Calculated properties

When CoCa2Si (space group P4/nmm) is calculated with the RPA on formation and cohesion (on r²SCAN's orbitals) (remark: from ferromagnetic hcp Co), the RPA-calculated E_form is -0.31 eV/atom. When Ta2Sc5N8 (space group C2/m) is calculated with the RPA on formation and cohesion (on r²SCAN's orbitals), the RPA-calculated E_form is -1.74 eV/atom and the RPA cohesive energy is 6.68 eV/atom. We ran the RPA on formation and cohesion (on r²SCAN's orbitals) on ThC (space group P6_3/mmc) and found that its RPA-calculated E_form is -0.36 eV/atom. In the lab, ThC (face-centred cubic, Fm-3m) shows a formation enthalpy of -123.8 kJ/mol (298 K). When KC2As (space group Cmcm) is calculated with the RPA on formation and cohesion (on r²SCAN's orbitals) (remark: from grey As), the RPA-calculated E_form is -0.23 eV/atom. When Ir3Os3Re (space group P6_3/m) is calculated with the RPA on formation and cohesion (on r²SCAN's orbitals), the RPA-calculated E_form is -0.10 eV/atom and the RPA cohesive energy is 8.05 eV/atom. We ran the RPA on formation and cohesion (on r²SCAN's orbitals) on CuAu-type PtNi and found that its RPA-calculated E_form is -0.10 eV/atom and its RPA cohesive energy is 5.02 eV/atom. Experimentally, Pt0.5Ni0.5 (alloy, Fm-3m) has a formation enthalpy of -9.264 kJ/mol (298 K, solid solution, from solid Pt and Ni). When Au2Re2Ta3 (space group I4/mmm) is calculated with the RPA on formation and cohesion (on r²SCAN's orbitals), the RPA-calculated E_form is -0.22 eV/atom and the RPA cohesive energy is 6.87 eV/atom. When skutterudite NiP3 is calculated with the RPA on formation and cohesion (on r²SCAN's orbitals), the RPA-calculated E_form is -0.27 eV/atom and the RPA cohesive energy is 3.84 eV/atom. In the lab, it shows a formation enthalpy of -39.318 kcal/mol (298 K).